Calculated properties

| Compound | Symmetry | System | Theory | Remark | Result |
|---|---|---|---|---|---|
| CaPt2AlGe | P4/nmm | (100)-oriented surface, 4.1-Å-thick slab | r²SCAN | - | surface energy 1.07 J/m2 |
| ordered InSb2O4Br0.5Cl0.5 | I4/mmm | - | rMS-RPBEl | - | strong optical absorption onset E_onset at 10 μm⁻¹ 3.102 eV; optical reflectance for 589 nm light 20.82 %; 589 nm refractive index 2.675; k (589 nm) 0.082; 193 nm refractive index 1.834; k (193 nm) 1.851 |
| FeCo3Ni2 | P-1 | - | HSE | - | calculated band gap 0.00 eV |
| HfTa3C3 | R3m | Ta-site Ti (site 3 of 3), substitution level 1/12 | r²SCAN | - | a-axis lattice constant 3.162 Å; unit-cell edge length c 30.68 Å; average distance from the impurity site to the 3 nearest atoms 2.138 Å; relative change in volume per atom -0.182 % |
| Ga2AlB2As5 | R3m | (11-20) surface, 5.6 Å film | r²SCAN | - | surface energy 0.68 J/m2 |
| ordered ZrS1.25Se0.25Te0.5 | Pm | S-site N (site 5 of 5), substitution level 1/15 | rVV10 | - | substitutional energy 0.82 eV |
| CaZnSiGeN4 | I-4 | - | HSE | - | V/N 11.9 A^3/atom |
| Sc3Ru2Au | P4/mmm | neutral C interstitial, 24-atom cell | HSE12s | - | D(E) averaged from about 0.4 eV below to about 0.4 eV above EF 0.323 states/eV per atom |
| In2AlN3 | I-4m2 | (100)-oriented surface, 5.1-Å-thick slab | LDA | doubtful: it includes the strain energy of another functional's geometry | surface energy 2.00 J/m2 |
| SrPbTeO6 | P312 | neutral H in an interstitial position, 27-atom supercell, elemental reference states | AM05 | doubtful: it includes the strain energy of another functional's geometry | ΔEf -0.16 eV |
| AgCuNiSn | Ama2 | (010)-oriented surface, 8.9-Å-thick slab | GGA-PBEsol | doubtful | D(E) averaged from about 0.2 eV below to about 0.2 eV above EF 0.524 states/eV per atom |
| CdSnZn2Te4 | I-4 | Cd-site In, substitution level 1/4 | GGA-PBEsol | doubtful | substitutional energy 0.69 eV |
| 4Hb-TaS2 | - | Ta-site Ni (site 1 of 2), doped with 8.33% nickel | r²SCAN+rVV10 | - | a-axis lattice constant 3.355 Å; unit-cell edge length c 23.94 Å; average distance from the impurity site to the 6 nearest atoms 2.410 Å; relative change in volume per atom 0.791 % |
| CV2 | P-3m1 | vanadium-site Au, substitution level 1/18 | MACE-MPA-0 (machine-learned potential) | - | substitutional energy 2.28 eV |
| Ir2ZnAl | Fm-3m | (110)-oriented surface, 6.3-Å-thick slab | HISS+SOC | - | calculated band gap 0.00 eV |
| La4AgAu3Si4 | Imm2 | - | r²SCAN+D3(BJ)+SOC | doubtful: it includes the strain energy of another functional's geometry | ΔEf -0.88 eV/atom |